Ni at the Σ3 (112) symmetric tilt boundary with a [1-10] tilt axis in fcc copper, substituting for Cu, 1.6 solute atoms per nm²; LAK + Landauer transport (remark: the same calculation in r2SCAN missed its lab check on pure metals' clean boundaries; the solute hardly binds there; the solute's site lies off the boundary plane; may not be converged); impurity-induced excess boundary resistance (resistance × area) 0.017 fΩ m²; RA 0.126 fΩ m²; average probability of electron reflection 12.4 %; Landauer conductance divided by cross-sectional area 0.9848 ×10¹⁵ S/m²
B at the symmetric Σ9 (114)[1-10] tilt GB in Mo (bcc), interstitial, 4.75 solute atoms per nm²; r2SCAN + Landauer transport (remark: this method missed its lab check on pure metals' clean boundaries); impurity-induced excess boundary resistance (resistance × area) 0.171 fΩ m²; RA 1.06 fΩ m²; average probability of electron reflection 56.6 %; Landauer conductance divided by cross-sectional area 0.5333 ×10¹⁵ S/m²